Calculated properties

the reaction Ru(CH3NC(CH3)NCH2)(Me-amd)* → Ru(Me-amd)* + CH3NC(CH3)NCH2* on Ru(10-11) (Me-amd: N,N'-dimethylacetamidinate) was studied in optB88-vdW//rev-vdW-DF2 (remark: this method puts whole depositions too far uphill), where its reaction energy (each species adsorbed separately) equals 0.03 eV. Within RPBE//rev-vdW-DF2, the bond scission of adsorbed BH2F that gives BH2* and F* on molybdenum (111) (remark: not checked against measurements) is found to have a reaction energy (each species adsorbed separately) of -0.82 eV. Within rev-vdW-DF2//r²SCAN+rVV10, the reaction Hf(NMe2)4 → C8H23HfN4* + H* (by C-H scission; Hf(NMe2)4 = tetrakis(dimethylamido)hafnium) at a full inhibitor layer of pyrrole (bound by pyrrole → C4H4N* + ½ H2; 4.7 per nm²) on bare W(110) (1.48 nm² cell) (remark: not checked against measurements; a product has no bond to the surface, and might desorb) is found to have a reaction energy (from the separated reactants to the adsorbed products) of 0.12 eV. Within r²SCAN+rVV10, the reaction RuO4 → RuO3* + O* at a full inhibitor layer of bis(dimethylamino)dimethylsilane (bound by SiMe2(NMe2)2 → SiC4H12N* + C2H6N*; 1.1 per nm²), less one molecule per cell, on bare TiN(100) surface (1.78 nm² supercell) (remark: not checked against measurements; its electronic state is in doubt; other bonds change too) is found to have a reaction energy (from the separated reactants to the adsorbed products) of -9.10 eV. the dissociation of adsorbed cyclo[CH(SiH)CHCHCHCH] into adsorbed Cp and SiH on the Si-terminated C49-TiSi2(021) surface (lattice parameters a < c < b) was studied in optB88-vdW//rev-vdW-DF2 (remark: not checked against measurements), where its reaction energy (each species adsorbed separately) equals 0.05 eV. Within rev-vdW-DF2, the reaction CHC(O)CF2O* → CHC(O)CFO* + F* on Cu(111) (remark: not checked against measurements) is found to have a reaction energy (each species adsorbed separately) of -0.45 eV. Within HSE06-D3(BJ)//r²SCAN+rVV10, the reaction O-H* + MoCl5 → O-MoCl4* + HCl at a full inhibitor layer of CF3COOH (bound by CF3COOH + OH* → C2O2F3* + H2O; 3.4 per nm²) on amorphous SiO2 with 4.1×10¹⁴ OH/cm² (1.45 nm² supercell) (remark: not checked against measurements; one patch of a glass that a learned potential made; the slab has a lower form) is found to have a reaction energy (from the separated reactants to the separated products) of 0.85 eV. Within HSE06-D3(BJ)//r²SCAN+rVV10, the etch step (*Ge)SiCl3 + *Ge-Cl → *Ge-*Ge + SiCl4(g) (SiCl4 leaving, with a neighbour's Cl; once the site has reacted with 2 Cl2; Ge in place of three of the site's Si neighbours) on Si(100)-(2×1), with one Cl on each dimer atom (1.18 nm² cell) (remark: not checked against measurements; includes the strain of a crowded layer) is found to have a reaction energy (to the separated products, at the best site found) of -1.16 eV. the reaction Mo(NH)Cl2* → Mo(HCl)NCl* on Mo/N-terminated β-Mo2N(001) was studied in optB88-vdW//rev-vdW-DF2 (remark: this method puts whole depositions too far uphill), where its reaction energy (each species adsorbed separately) equals 1.82 eV. The reaction O-H* + HfCl4 → O-HfCl3* + HCl at a full inhibitor layer of acetic acid (bound by AcOH + OH* → C2H3O2* + H2O; 6.7 per nm²), less one molecule per cell, on amorphous HfO2 with 6.7×10¹⁴ OH/cm² (1.19 nm² supercell) was studied in optB88-vdW//r²SCAN+rVV10 (remark: not checked against measurements; one patch of a glass that a learned potential made), where its reaction energy (from the separated reactants to the separated products) equals -1.05 eV. Within RPBE//rev-vdW-DF2, CH3CH2CH2* → CH3CHCH2* + H* on the Si-terminated (10-11) surface of hexagonal MoSi2 (remark: not checked against measurements) is found to have a reaction energy (each species adsorbed separately) of -0.05 eV. O3* → O2* + O* on Rh(111) with 9.9 × 10¹⁴ O atoms/cm² present beforehand (surface cell area 1.01 nm²) was studied in RPBE//rev-vdW-DF2 (remark: not checked against measurements; the layer rearranges into a higher form than its reference, and a lower one may exist; it may split as it lands; the search may have missed a lower arrangement of the layer), where its reaction energy (each species adsorbed separately) equals -1.12 eV. the bond scission of adsorbed BHCl that gives BH* and Cl* on nickel (111) was studied in optB88-vdW//rev-vdW-DF2 (remark: not checked against measurements), where its reaction energy (each species adsorbed separately) equals -0.32 eV.